r2SCAN run on HfNiCuAl in P-3m1 finished: G-modulus = 84.0 GPa, Young modulus = 214 GPa, Poisson's ratio (μ) = 0.27, D_calc = 9.32 g/cm³, bulk modulus under hydrostatic loading = 156 GPa, universal anisotropy index (5G_V/GR + KV/KR − 6) = 0.12
r²SCAN+U run on FeO₆Pd₃ in Cmmm, #65 finished: G-modulus = 70.2 GPa, Young modulus = 189 GPa, Poisson's ratio (μ) = 0.34, D_calc = 7.10 g/cm³, bulk modulus under hydrostatic loading = 201 GPa, universal anisotropy index (5G_V/GR + KV/KR − 6) = 1.3
r²SCAN+U run on MgO₁₀P₂V₂ in P1, #1 finished: G-modulus = 59.1 GPa, Young modulus = 150 GPa, Poisson's ratio (μ) = 0.27, D_calc = 3.40 g/cm³, bulk modulus under hydrostatic loading = 109 GPa, universal anisotropy index (5G_V/GR + KV/KR − 6) = 0.55
r²SCAN+rVV10 run on PtSbTe in Pmn2₁, #31 finished: G-modulus = 30.9 GPa, Young modulus = 84.3 GPa, Poisson's ratio (μ) = 0.37, D_calc = 9.94 g/cm³, bulk modulus under hydrostatic loading = 105 GPa, universal anisotropy index (5G_V/GR + KV/KR − 6) = 0.59